Calculated properties

We ran DFT (r2SCAN) on neutral Al_La in tetragonal La₂Pd₄AuAl₃ (P-4m2, #115) (40-atom supercell) and found that its density of states N(E) averaged over approximately EF ± 0.4 eV is 0.541 states/eV per atom.
When Ta_Zr in trigonal Hf₃ZrBi₂P₂ (P3m1, #156) (substituted fraction x = 1/4) is calculated with DFT (r2SCAN), the energy of substitution is 1.81 eV.
When a vanadium-on-titanium substitution (site 1 of 3) in tetragonal Ti₅RhPd₄ (P4/mmm, #123) (substituted fraction x = 1/20) is calculated with DFT (r2SCAN), the highest spin moment of any atom is 2.180 μB.
We ran DFT-PBEsol on the (001) surface of CeNbO4 (I41/a) (5.6 Å film) and found that its ⟨dNN⟩ is 1.934 Å, its film thickness (nucleus to nucleus) is 4.570 Å and its shortest nearest-neighbor distance is 1.828 Å.
When neutral Cdᵢ in monoclinic ordered CdS₀.₇₅Se₀.₂₅ (Pm, #6) (32-atom supercell, referenced to the pure elements) is calculated with r²SCAN+D3(BJ), the E_form is 2.27 eV.
We ran DFT-PBEsol on a thin film exposing the (110) face of IrNiCuAl (~8 Å thick, outermost Al replaced by Co) and found that its net spin moment is 0.44 Bohr magnetons per atom.
We ran r²SCAN+rVV10 on Na substituting for Li in LiFeTi2O6 (R3) (1 in 4) (remark: not the ground state) and found that its net μ_spin per cell is 20 μB and its highest spin moment of any atom is 4.022 μB.
When orthorhombic AgCu₅ (Cmmm, #65) is calculated with PET-OMAD-S (machine-learned potential), the V/N is 12.2 Å^3/atom.
When monoclinic ZrSnSe₄ (P2₁/m, #11) is calculated with rVV10, the wavenumber of the lowest-lying optical phonon at the Brillouin zone centre (negative if imaginary) is 38.28 cm⁻¹.
When the orthorhombic Hf₃TiIn(001) surface (Cmcm, #63) (8.7 Å thick film) is calculated with DFT-PBEsol, the work function is 4.04 eV.
We ran DFT-PBEsol on the rhombohedral SrNiAl₂(11-20) surface (R3m, #160) (6.3 Å thick film) and found that its work function is 3.30 eV.
We ran DFT-PBEsol on CaO and found that its polycrystalline longitudinal sound velocity is 8.046 km/s, its polycrystalline transverse sound velocity is 4.830 km/s and its θD from elastic constants is 667.4 K. Experiment gives it a longitudinal speed of sound of 8.155 km/s (rock salt, 298 K, Hill average of single-crystal constants, ultrasonic pulse), a transverse speed of sound of 4.928 km/s (rock salt, single crystal, 298 K, Hill average from single-crystal constants, ultrasonic pulse) and a Debye temperature of 673 K (rock salt, single crystal, 298 K, from elastic constants, Hill average from single-crystal constants).
We ran DD-RSH-CAM on S_I in hexagonal Rb₃OI (P6₃/mmc, #194) (substituted fraction x = 1/6) (remark: doubtful: the result may have an error that comes from the set-up or the analysis) and found that its theoretical largest energy gap near the Fermi level is 2.545 eV.
We ran DFT (r2SCAN) on Sn_Al in hexagonal Sr₃NiAl₃Ge₂ (P-62m, #189) (11.1% Sn doping) and found that its unit-cell parameter a is 7.266 Å, its cell parameter along the c axis is 4.507 Å, its avg. dopant–NN distance (6 neighbors) is 2.929 Å and its relative change in mean atomic volume is 1.258 %.
When SnAsTe3 (P21/m) is calculated with DFT (r2SCAN), the heat of formation is -0.08 eV atom⁻¹.
When the (101) surface of Sc3PdGa2 (P4/mmm) (12.6 Å film) is calculated with DFT-PBEsol, the density of states N(E) averaged over approximately EF ± 0.2 eV is 0.723 states/eV per atom.
We ran TM on monoclinic PtCuAl₄ (C2/m, #12) (remark: doubtful: it includes the strain energy of another functional's geometry) and found that its heat of formation is -0.40 eV atom⁻¹.
We ran hybrid DFT (HSE06) on orthorhombic Zr₃Rh₂PdAlIn₂ (Amm2, #38) and found that its heat of formation is -0.90 eV atom⁻¹.
We ran MACE-MPA-0 (machine-learned potential) on orthorhombic Ru₂TaVO₈ (Imm2, #44) and found that its V/N is 11.1 Å^3/atom.
We ran r²SCAN+SOC on the (10-10) surface of MgYAl (P-62m) (19.0 Å film) and found that its γ_surf is 1.42 J m⁻².
We ran DFT-PBEsol on the orthorhombic FeZn₂(010) surface (Cmcm, #63) (13.9 Å thick film) and found that its γ_surf is 1.50 J m⁻².
We ran hybrid DFT (HSE06) on the tetragonal In₄GaAsSb₄(100) surface (I-4m2, #119) (6.7 Å thick film) and found that its ionization potential is 4.88 eV.
When W substituting for Ti in Hf2TiInN (P4/mmm) (1 in 6) is calculated with r²SCAN+SOC, the energy of substitution is 1.73 eV.
We ran r²SCAN+SOC on the tetragonal LaScPd₂(110) surface (P4/mmm, #123) (9.5 Å thick film) and found that its density of states N(E) averaged over approximately EF ± 0.2 eV is 0.715 states/eV per atom.
We ran DFT (r2SCAN) on Bi_Sr in orthorhombic Sr₂SnO₄ (Cmce, #64) (substituted fraction x = 1/8) and found that its unit-cell parameter a is 5.776 Å, its length of lattice vector b is 12.60 Å, its cell parameter along the c axis is 5.868 Å, its avg. dopant–NN distance (8 neighbors) is 2.747 Å and its relative change in mean atomic volume is 2.576 %.
When double perovskite Ca₂FeMoO₆ is calculated with DFT-PBEsol, the shortest nearest-neighbor distance is 1.931 Å.
We ran SCAN+rVV10 on rhombohedral Mn₂Pd₄InSn (R-3m, #166) and found that its density of states N(E) averaged over approximately EF ± 0.4 eV is 0.377 states/eV per atom, its spin polarisation near the Fermi level is -16.20 % and its highest spin moment of any atom is 4.151 μB.
When the (110) surface of ZrIrNiAl (F-43m) (8.8 Å film) is calculated with BEEF-vdW, the theoretical band gap Eg is 0.00 eV.
When the tetragonal ordered W₀.₆₂₅Mo₀.₃₇₅(110) surface (P4/mmm, #123) (11.1 Å thick film) is calculated with DFT (r2SCAN), the ⟨dNN⟩ is 2.676 Å, the film thickness (nucleus to nucleus) is 8.829 Å and the shortest nearest-neighbor distance is 2.648 Å.
We ran M06-SX on neutral Hᵢ in tetragonal BeSe (P4/nmm, #129) (64-atom supercell) and found that its theoretical largest energy gap near the Fermi level is 2.635 eV, its theoretical energy gap between occupied and unoccupied states is 2.635 eV, its net μ_spin per cell is 1 μB and its highest spin moment of any atom is 0.324 μB. Experiment gives undoped BeSe (F-43m) a band gap of 4.0 eV.
When the monoclinic Na₂Li₂IrO₄(001) surface (C2/m, #12) (12.0 Å thick film) is calculated with HISS, the net spin moment is 0.11 Bohr magnetons per atom.
When Cd_Al (site 5 of 5) in tetragonal Ag₃Al₅ (P4mm, #99) (substituted fraction x = 1/20) is calculated with MACE-MPA-0 (machine-learned potential), the energy of substitution is 0.32 eV.